First-principles data

compound	case	functional	remark	result
breaking of the silicon–silicon bond in SiH$_{2}$(OH)-Si(SiH$_{3}$)(GeH$_{3}$)$_{2}$ (a molecular model of SiGe) by the F⁻ ion in water	3 further explicit waters, etchant at 1 mol/L, associative path	LC-ωPBE-D3(BJ)/SMD//B3LYP-D4	this method missed its lab check	free energy of the product complex with respect to the isolated reactants at 25 °C -31.9 kJ/mol
amorphous indium zinc oxide with an atomic In:Zn ratio of 1:3	O atom (bonded to 1 In and 3 Zn at 1.95 to 2.25 Å), defect-free, quenched sample 2	LAK on r2SCAN geometries	such values missed their lab check; a learned potential made the glass	electric quadrupole coupling constant C_Q of the O-17 nucleus -1.16 MHz
interstitial O in amorphous In-Ga oxide (In:Ga = 1:2)	at a site where it rests at charge 0 as a peroxide ion, with O bonded to Ga at 1.95 Å, In at 2.20 Å, and O bonded to Ga at 2.02 Å, In at 2.17 Å	r2SCAN	a learned potential made the glass; not checked against measurements, and a related check on crystals missed; a single hole may be bound too weakly; one site in one model	U_eff -0.13 eV
gaseous Ru(allyl)(CO)	name: (allyl)(carbonyl)ruthenium	binary-encounter-Bethe (BEB) theory on Hartree-Fock orbitals with an ωB97M-V threshold	not checked against measurements; Hartree-Fock's electronic state may differ from DFT's	maximum total EI cross section 15.9 Å²; energy of the electron-impact ionisation cross-section maximum 78 eV